{"formula": "AlAs₂In₂Sb", "sg": "Imm2, orthorhombic", "case": "+1.2% uniaxial strain along [001]", "xc": "DFT-LDA", "E_strain [meV/atom]": 0.565, "uniaxial stress σ (positive in tension) [GPa]": 0.623}
{"formula": "Cd₅S₂Se₂Te", "sg": "I4̄m2, tetragonal", "case": "-4.5% uniaxial strain along [001], other dimensions held", "xc": "Stillinger-Weber (force field)", "E_strain [meV/atom]": 16.15, "uniaxial stress σ (positive in tension) [GPa]": -4.257}
{"formula": "Si₅Sn", "sg": "P3m1, trigonal", "case": "+1.2% biaxial strain in the (0001) plane", "xc": "r2SCAN meta-GGA", "E_strain [meV/atom]": 3.724, "average in-plane stress (σxx + σyy)/2 (tensile > 0) [GPa]": 2.209}
{"formula": "Hf₂N₄RuZr", "sg": "Pmmm, orthorhombic", "case": "+0.8% biaxial strain in the (001) plane", "xc": "PET-MAD-S 1.6 (machine-learned potential)", "E_strain [meV/atom]": 1.925, "average in-plane stress (σxx + σyy)/2 (tensile > 0) [GPa]": 3.402}
{"formula": "GeN₈Si₅", "sg": "Pm, monoclinic", "case": "-4.5% biaxial strain in the (001) plane", "xc": "GFN1-xTB (tight binding)", "E_strain [meV/atom]": 49.29, "average in-plane stress (σxx + σyy)/2 (tensile > 0) [GPa]": -15.66}
{"formula": "PdAuAg2", "sg": "Pmm2", "case": "-2% biaxial strain in the (001) plane", "xc": "EAM (force field)", "E_strain [meV/atom]": 7.784, "average in-plane stress (σxx + σyy)/2 (tensile > 0) [GPa]": -3.916}
{"formula": "MgO₂Zn", "sg": "Pmmn, orthorhombic", "case": "+1% biaxial strain in the (010) plane", "xc": "rigid-ion Morse (force field)", "E_strain [meV/atom]": 1.854, "average in-plane stress (σxx + σyy)/2 (tensile > 0) [GPa]": 3.126}
{"formula": "O₆Pb₂SnTi", "sg": "Fm3̄m, cubic", "case": "+1% uniaxial strain along [001]", "xc": "GGA-PBE", "E_strain [meV/atom]": 0.764, "uniaxial stress σ (positive in tension) [GPa]": 1.905}
{"formula": "Ba2Hf2O5S", "sg": "I4/mmm", "case": "-2.25% uniaxial strain along [110], other dimensions held", "xc": "SevenNet-0 (machine-learned potential)", "E_strain [meV/atom]": 7.418, "uniaxial stress σ (positive in tension) [GPa]": -6.669}
{"formula": "AlGa₂InO₆", "sg": "R3, rhombohedral", "case": "-2.4% biaxial strain in the (0001) plane", "xc": "SevenNet-0 (machine-learned potential)", "E_strain [meV/atom]": 15.21, "average in-plane stress (σxx + σyy)/2 (tensile > 0) [GPa]": -9.928}
{"formula": "calcium sulphate", "sg": "F4̄3m, cubic", "case": "+1% uniaxial strain along [001], other dimensions held", "xc": "MACE-MPA-0+D3(BJ) (machine-learned potential)", "E_strain [meV/atom]": 0.380, "uniaxial stress σ (positive in tension) [GPa]": 0.476}
{"formula": "GeO₈Sn₃", "sg": "Pmmm, orthorhombic", "case": "-1.5% biaxial strain in the (001) plane, other dimensions held", "xc": "GGA-PBEsol", "remark": "doubtful", "E_strain [meV/atom]": 10.41}
{"formula": "Co₉NbTa₂", "sg": "P3̄m1, trigonal", "case": "+2% biaxial strain in the (10-10) plane, other dimensions held", "xc": "PET-MAD-S 1.6 (machine-learned potential)", "E_strain [meV/atom]": 15.75, "average in-plane stress (σxx + σyy)/2 (tensile > 0) [GPa]": 10.41}
{"formula": "alpha-potassium hydrogen difluoride", "sg": "I4/mcm, tetragonal", "case": "-1.5% uniaxial strain along [100]", "xc": "GGA-PBE", "E_strain [meV/atom]": 0.500, "uniaxial stress σ (positive in tension) [GPa]": -0.528}
{"formula": "AsCu₆S₈Sb", "sg": "Pm, monoclinic", "case": "+2.4% biaxial strain in the (100) plane, other dimensions held", "xc": "PET-OMAD-S (machine-learned potential)", "E_strain [meV/atom]": 11.27, "average in-plane stress (σxx + σyy)/2 (tensile > 0) [GPa]": 3.911}
{"formula": "Bi3SbTe6", "sg": "Pm", "case": "+4.5% biaxial strain in the (001) plane", "xc": "MACE-MPA-0+D3(BJ) (machine-learned potential)", "E_strain [meV/atom]": 19.74, "average in-plane stress (σxx + σyy)/2 (tensile > 0) [GPa]": 1.992}
{"formula": "C₂Hf₄N₃Zr", "sg": "Imm2, orthorhombic", "case": "+3% biaxial strain in the (001) plane", "xc": "GGA-PBE", "remark": "doubtful", "E_strain [meV/atom]": 34.97}
{"formula": "O₄TiV", "sg": "I4̄m2, tetragonal", "case": "-2.4% uniaxial strain along [001]", "xc": "MACE-MPA-0 (machine-learned potential)", "E_strain [meV/atom]": 2.270, "uniaxial stress σ (positive in tension) [GPa]": -2.619}
{"formula": "AlInSb₂", "sg": "R3m, rhombohedral", "case": "+4.5% shear strain between [11-20] and [0001]", "xc": "GGA-PBE", "E_strain [meV/atom]": 4.405, "tangential stress [GPa]": 0.942}
{"formula": "vacancy-ordered double perovskite cesium hexachlorotitanate", "case": "+0.75% shear strain between [110] and [001]", "xc": "GGA-PBE", "E_strain [meV/atom]": 0.025, "tangential stress [GPa]": 0.039}
{"formula": "AlGa₂Sb₃", "sg": "I4̄m2, tetragonal", "case": "+2.25% shear strain between [110] and [001]", "xc": "optB88-vdW", "E_strain [meV/atom]": 1.542, "tangential stress [GPa]": 0.744}
{"formula": "rock-salt LaAs", "sg": "Fm-3m", "case": "+1% uniaxial strain along [111]", "xc": "GGA-PBEsol", "E_strain [meV/atom]": 0.663, "uniaxial stress σ (positive in tension) [GPa]": 0.771}
{"formula": "La₂O₆PbSn", "sg": "R3̄, rhombohedral", "case": "+2% biaxial strain in the (0001) plane", "xc": "MACE-MPA-0+D3(BJ) (machine-learned potential)", "E_strain [meV/atom]": 9.838, "average in-plane stress (σxx + σyy)/2 (tensile > 0) [GPa]": 4.772}
{"formula": "L10 NiFe", "sg": "P4/mmm", "case": "+1.6% uniaxial strain along [001], other dimensions held", "xc": "EAM (force field)", "E_strain [meV/atom]": 1.517, "uniaxial stress σ (positive in tension) [GPa]": 2.682}
{"formula": "copper(II) oxide", "sg": "P4₂/mmc, tetragonal", "case": "-2% uniaxial strain along [100]", "xc": "PET-OMat-S (machine-learned potential)", "E_strain [meV/atom]": 2.108, "uniaxial stress σ (positive in tension) [GPa]": -3.120}
{"formula": "LiNaNbS₆Sb", "sg": "R3, rhombohedral", "case": "+4.5% uniaxial strain along [0001], other dimensions held", "xc": "GGA-PBE", "E_strain [meV/atom]": 3.509, "uniaxial stress σ (positive in tension) [GPa]": 1.020}
{"formula": "diamond (carbon)", "case": "+2% biaxial strain in the (001) plane, other dimensions held", "xc": "CHGNet 0.3.0 (machine-learned potential)", "E_strain [meV/atom]": 14.38, "average in-plane stress (σxx + σyy)/2 (tensile > 0) [GPa]": 19.21}
{"formula": "Co3NiGeSi3", "sg": "R3", "case": "+2% biaxial strain in the (0001) plane", "xc": "GGA-PBEsol", "remark": "doubtful", "E_strain [meV/atom]": 10.27}
{"formula": "rock-salt calcium sulphide", "case": "+2% uniaxial strain along [001]", "xc": "B3LYP", "remark": "doubtful: it includes the strain energy of another functional's geometry", "E_strain [meV/atom]": 1.088}
{"formula": "S₃Se₅W₄", "sg": "Cm, monoclinic", "case": "-3.6% biaxial strain in the (100) plane", "xc": "GFN1-xTB (tight binding)", "E_strain [meV/atom]": 34.31, "average in-plane stress (σxx + σyy)/2 (tensile > 0) [GPa]": -9.021}
{"formula": "LiZr2S4", "sg": "C2/m", "case": "-1.2% biaxial strain in the (100) plane", "xc": "PET-OMat-S (machine-learned potential)", "E_strain [meV/atom]": 2.983, "average in-plane stress (σxx + σyy)/2 (tensile > 0) [GPa]": -1.930}
{"formula": "HgO₂Zn", "sg": "Cmmm, orthorhombic", "case": "+1.2% uniaxial strain along [100]", "xc": "GGA-PBE", "E_strain [meV/atom]": 0.413, "uniaxial stress σ (positive in tension) [GPa]": 0.773}